First-principles data

1. near-interfacial V_O defect with one N atom added, a-SiO2 on a-InGaZnO4, d_int = 1.3 Å (in a-InGaZnO4, from interface #1): hybrid DFT (HSE06) (remark: one site in one model) net spin magnetic moment in charge state 0 1 Bohr magnetons, N–Ga bond length, the shortest bond of the N atom, in charge state 0 1.905 angstrom, partial charge of the nitrogen atom from intrinsic atomic orbitals, charge state 0 -0.67 e, Hirshfeld spin population of the most spin-polarized atom, N, charge state 0 0.82 Bohr magnetons
2. near-interface oxygen vacancy at SiO2/4H-SiC(1-100), 3.2 Å deep in the a-SiO2 layer measured from interface 2, bonded to 2 Si: hybrid DFT (HSE06) (remark: one site in one model) net spin magnetic moment in charge state +2 0.00 Bohr magnetons, shortest distance between Si atoms on opposite sides of the vacancy, charge state +2 4.57 angstrom
3. O vacancy near the SiO2/Si(001) interface (model 2), 2.5 Å deep in the a-SiO2 layer measured from interface 1, bonded to 2 Si: hybrid DFT (HSE06) (remark: one site in one model) net spin magnetic moment in charge state +1 1 Bohr magnetons, shortest distance between Si atoms on opposite sides of the vacancy, charge state +1 4.69 angstrom, Hirshfeld spin population of the most spin-polarized atom, Si, charge state +1 0.67 Bohr magnetons